Formula & System & Functional & Remark & Result \\
\hline
Cl occupying Ru sites at the coincidence-lattice interface of RuAl(110) against Ta-terminated TaN(0001) (WC structure) & areal solute density 1/1.51 nm⁻², commensurate 6:10 surface cells, θ = 24.7°, ε(TaN) = 1.6%, -0.5% & RPBE & not checked against measurements; an idealized interface, with no sites tried inside the TaN & minimum segregation energy over all sites, relative to a substitutional site in bulk RuAl (negative if bound) -0.56 eV \\
adsorbed layer of fluorine atoms on the Si termination of hexagonal-phase MoSi$_{2}$(10-11) & 1.07 nm² surface supercell & optB88-vdW//rev-vdW-DF2 & not checked against measurements & mean energy of formation per adsorbate from F$_{2}$(g) at 0.9 per nm² -4.00 eV \\